[r²SCAN] BeNi4Al6SiO16 in I-42d, tetragonal: largest atomic moment = 1.62 μB, magnetisation = 0.00 T, lead of parallel spins over the best other order = -6 meV per magnetic atom